Computed values

PET-OMat-S+D3(BJ) (machine-learned potential) run on HfTiSnS6 (R3, No. 146) finished: elastic tensor component C44 = 14.22 GPa, Voigt-Reuss-Hill Poisson ratio ν_VRH = 0.254
PET-OMAD-S (machine-learned potential) run on RbSrSb (P4/nmm) finished: elastic tensor component C44 = 4.23 GPa, Voigt-Reuss-Hill Poisson ratio ν_VRH = 0.315, isotropic aggregate V_P = 2.599 km/s, transverse elastic wave velocity in the polycrystal = 1.351 km/s, θ_D from the mean sound velocity = 127.3 K
EAM (force field) run on Ni3Pt (P63/mmc, No. 194) finished: elastic tensor component C44 = 55.53 GPa, Voigt-Reuss-Hill Poisson ratio ν_VRH = 0.358, isotropic aggregate V_P = 4.618 km/s, transverse elastic wave velocity in the polycrystal = 2.170 km/s, θ_D from the mean sound velocity = 322.9 K
DFT (PBEsol) run on CaPdBi (F-43m, No. 216) finished: elastic tensor component C44 = 20.49 GPa, Voigt-Reuss-Hill Poisson ratio ν_VRH = 0.327, isotropic aggregate V_P = 3.528 km/s, transverse elastic wave velocity in the polycrystal = 1.788 km/s, θ_D from the mean sound velocity = 204.0 K
DFT (PBEsol) run on Ba2IrAuGe (P4/nmm) finished: elastic tensor component C44 = 5.63 GPa, Voigt-Reuss-Hill Poisson ratio ν_VRH = 0.324
PET-OMat-S (machine-learned potential) run on Rh4Co (C2/m, No. 12) finished: elastic tensor component C44 = 114.7 GPa, Voigt-Reuss-Hill Poisson ratio ν_VRH = 0.240, isotropic aggregate V_P = 5.781 km/s, transverse elastic wave velocity in the polycrystal = 3.381 km/s, θ_D from the mean sound velocity = 468.3 K
MACE-MPA-0 (machine-learned potential) run on Ti2Ni2CuAl5 (P4/mbm, No. 127) finished: elastic tensor component C44 = 77.66 GPa, Voigt-Reuss-Hill Poisson ratio ν_VRH = 0.324, isotropic aggregate V_P = 6.608 km/s, transverse elastic wave velocity in the polycrystal = 3.376 km/s, θ_D from the mean sound velocity = 464.4 K
r2SCAN meta-GGA run on ordered In0.5Al0.5Sb (P3m1, No. 156) finished: elastic tensor component C44 = 21.69 GPa, Voigt-Reuss-Hill Poisson ratio ν_VRH = 0.270, isotropic aggregate V_P = 4.136 km/s, transverse elastic wave velocity in the polycrystal = 2.321 km/s, θ_D from the mean sound velocity = 241.6 K